Au in Fm-3m, oxygen in an interstitial position, under 1 bar each of H2O and H2, if no compound forms by RPBE on rescaled r²SCAN geometries (remark: the same calculation in r2SCAN missed its lab check on heats of solution) -> log₁₀ ceq (dissolved O atoms per host atom, T = 100 °C) -51.3, log₁₀ ceq (dissolved O atoms per host atom, T = 400 °C) -29.2, log₁₀ ceq (dissolved O atoms per host atom, T = 800 °C) -18.7
CHC overlayer on NiSi(010) (mixed Ni/Si termination, b < a < c), 1.16 nm² cell by RPBE//rev-vdW-DF2 (remark: not checked against measurements) -> average formation energy per adsorbate at a coverage of 0.9 nm⁻², relative to gas-phase CH4 and H2 3.46 eV
dimerized 2×1 (100) surface of Si0.5Ge0.5 with one hydrogen atom chemisorbed on each dimer atom, band of the antisymmetric C-H stretch of CH3 bonded to N (the lower in wavenumber of 2 such; 9 modes per cell) at the reacting site after the step Si-H* + Hf(NMe2)4 → Si-Hf(NMe2)3* + HNMe2, 1.2 nm² cell by DFT (PBEsol) (remark: not checked against measurements; one random arrangement of the alloy; the product may have lower forms) -> IR intensity per cell with the field normal to the surface 100 km/mol
monoclinic (P21/c) ZrO2 with Ga on 12.5% of the cation sites and Ta on 12.5% of the cation sites, stress-free, one quasi-random Zr24Ga4Ta4O64 cell by r²SCAN+rVV10 -> monoclinic cell angle 98.4 degrees, cell volume normalized per cation site 34.21 Å^3
BN in F-43m, carbon in an interstitial position, charge +1, 1 unpaired electron, no free-carrier scattering by PBEsol (partly with r²SCAN force constants) + T-matrix and Boltzmann transport (remark: the same calculation in r2SCAN missed its lab check on dopants that give free carriers; the defect's scattering is probably a little low; leaves out scattering by the defect's spin or reorientation; from a small supercell, whose images affect the defect strongly) -> lattice heat conductivity for 1 × 10¹⁷ defects per cubic centimetre at 300 K 866 W/m·K, 300 K lattice thermal conductivity at a defect density of 1E18 cm-3 844 W/m·K, lattice thermal conductivity at 300 K for a defect concentration of 1 × 10¹⁹ cm⁻³ 702 W/m·K, lattice thermal conductivity κL (300 K, 1e20 defects/cm³) 377 W/m·K, lattice thermal conductivity at 300 K for a defect concentration of 1 × 10²¹ cm⁻³ 137 W/m·K
gas-phase dissociation RhCp(CO)(py)⁺ → RhCp(CO)⁺ + pyridine, py: pyridine by ωB97M-V//ωB97X-D3(BJ) (remark: not checked against measurements) -> D(0 K) 2.24 eV
amorphous In-Ga-Zn oxide (In:Ga:Zn = 1:3:2), In atom (bonded to 5 O; 3.26 Å from the defect) at interstitial H (charge -1; as H on metal; nearest metals In at 1.7 Å, Zn at 1.9 Å, Ga at 2.3 Å, Ga at 2.9 Å and In at 3.3 Å) by r2SCAN meta-GGA (remark: such values missed their lab check, which had only other elements; a learned potential made the glass; usually not the lowest form at this charge) -> ¹¹⁵In quadrupolar coupling constant C_Q 153 MHz, electric-field-gradient (EFG) asymmetry η 0.73
the reaction CH2OH* → CHOH* + H* on Ru(10-15) by rev-vdW-DF2 (remark: not checked against measurements) -> reaction energy for separately adsorbed reactants and products -0.15 eV
a-SiO2 (4.1 OH/nm²), reaction [C4H9O3P]H* + RuCp2 → [C4H9O3P]Ru(C5H5)* + CpH (RuCp2 = bis(cyclopentadienyl)ruthenium) at a full inhibitor layer of butylphosphonic acid (bound by BuPO3H2 + OH* → PC4H10O3* + H2O; 3.4 per nm²), 1.45 nm² cell, gas at 10 Pa by transition-state theory on r²SCAN+rVV10 (remark: not checked against measurements; one patch of a glass that a learned potential made; the slab has a lower form; with estimated vibrations) -> log10 of the desorption rate constant of the gaseous product in s⁻¹ at 250 °C 7.1, log10 of the reaction probability at 250 °C -22.8
P21/c HfO2 with 6.25% of the cations replaced by Y, charge-balanced by O vacancies at 1.56% site concentration, stress-free, one quasi-random Hf30Y2O63 cell by HSE06 on r²SCAN+rVV10 geometries (remark: not checked against measurements) -> highest occupied level relative to that of the polar Pca2_1 phase, aligned at the anions 0.02 eV, CBM position referenced to the CBM of the polar Pca21 phase, using anion alignment 0.18 eV
gas-phase reaction Hf(CH3)2Cp2 + Si(OH)(CH3)(OSiH3)2 → Hf(OSi(CH3)(OSiH3)2)(CH3)2Cp + CpH, second reactant: a molecular model of a silanol beside a methyl; surface modeled: a low-k organosilicate by PW6B95-D3(BJ)//ωB97X-D3(BJ) (remark: not checked against measurements) -> ΔH of reaction at 298 K -11.3 kJ/mol
am-In2O3, O atom (bonded to 3 In; 2.29 Å from the defect) at interstitial H (charge +1; as a hydroxyl; nearest metals In at 2.5 Å, In at 2.6 Å, In at 2.7 Å, In at 2.8 Å and In at 3.0 Å) by r2SCAN meta-GGA (remark: not checked against measurements; a learned potential made the glass; without the cell's charged background, about 0.2 eV higher per unit of positive charge; with the core hole its sign may differ) -> initial-state O 1s binding energy relative to the average for oxygen in the defect-free film -0.26 eV, ΔEB(O 1s, initial state) with respect to the same site in the defect-free cell -0.15 eV